MgCu2SiS4 (Pmn21), S vacancy, Wyckoff site 2a, x = 0, y = 0.36, z = 0.89 by r2SCAN with HSE06 band edges (remark: further charges may be stable) → unpaired electron count at charge +2 0.00, unpaired electron count at charge 0 0.00, unpaired electron count at charge -1 1, unpaired electron count at charge -2 0.00
NaLaTiO4 (P4/nmm), (001) surface, ending in Na over O by r²SCAN → average surface stress (fxx + fyy)/2 (positive in tension) 0.5 N/m
C4H4CaO6 (C2/c), N substituting for O, crystallographic site 8f, atomic coordinates (0.05, 0.34, 0.99) by HSE → (1-/1+) CTL above the VBM 2.60 eV, (1-/1+) CTL below the CBM 3.70 eV
Lu2In (P63/mmc), (10-10) surface, ending in half a plane of Lu over LuIn by r²SCAN → work function φ 3.30 eV
TiPt3Na4O8 (C2/m), Ti vacancy by r2SCAN with HSE06 band edges → (4-/3-) CTL above the VBM 1.84 eV, (4-/3-) CTL below the CBM 0.32 eV
SiC, Fe migration by the interstitial mechanism, 3C, charge +2 by RPA+ on r2SCAN's orbitals (remark: At the highest saddle the closed shell isn't the lowest electronic state; If the spin changes on the way, to 4 unpaired electrons, the barrier in r2SCAN could be as low as 2.76 eV; If the spin changes on the way, to 4 unpaired electrons, the barrier in HSE06 could be as low as 2.55 eV; If the spin changes on the way, to 2 unpaired electrons, the barrier in r2SCAN in the smaller cell could be as low as 2.86 eV; this method missed its lab check) → migration energy Em for 3D transport 3.28 eV
monoclinic wolframite NbScO4, N substituting for O, 4g position, fractional coordinates 0.28, 0.39, 0.06, growth environment where the defect forms most readily by r2SCAN with HSE06 band edges (remark: further charges may be stable) → defect formation enthalpy with the Fermi energy at midgap 2.24 eV
Ba3Si6O9N4 (P3) by r²SCAN → minimum Si–O interatomic distance 1.60 angstrom, minimum Si–N interatomic distance 1.73 angstrom, minimum Ba–O interatomic distance 2.70 angstrom
BaSi7P10 (P1), Si interstitial by HSE (remark: further charges may be stable) → (1+/2+) CTL above the VBM 1.27 eV, (1+/2+) CTL below the CBM 0.11 eV, (0/1+) CTL above the VBM 1.35 eV, donor ionization energy (0/1+) 0.03 eV
Mo2KO2Cl6 (C2/m) by r2SCAN+U+rVV10 → net spin moment 0.00 μ_B/atom
CoSr2N2 (I4/mmm), (001)-oriented surface, outermost layer Sr, subsurface N by r²SCAN → shift of the outer Sr atoms toward the vacuum, relative to the slab midplane 0.04 angstrom
TiMnO4 (P21/c), (11-1)-oriented surface, outermost layer O, subsurface MnTiO2 by r2SCAN+U → sphere-integrated magnetisation of the outermost manganese atoms 2.50 μ_B